Calculated properties

We ran PBE on ordered Zn3P1.5As0.5 [R-3m] and found that its density of states within about 0.2 eV of the Fermi level is 0.148 states/eV per atom.

We ran PBE on AuSbSSe [Amm2] (at 1 GPa) and found that its density of states within about 0.2 eV of the Fermi level is 0.234 states/eV per atom and its mean Fermi velocity is 8.328 10⁵ m/s.

We ran r2SCAN on AuGa3 [Amm2] (+3% biaxial strain in the (001) plane) and found that its density of states within about 0.2 eV of the Fermi level is 0.349 states/eV per atom.

We ran PBEsol on MnFeTe2 [P-3m1] (-0.5% biaxial strain in the (0001) plane) and found that its density of states within about 0.2 eV of the Fermi level is 0.598 states/eV per atom, its spin polarisation near the Fermi level is 2.23 %, its largest spin moment on one atom is 3.399 μB, its energy relative to the unstrained cell is 0.537 meV/atom and its mean in-plane stress, positive in tension is -0.775 GPa.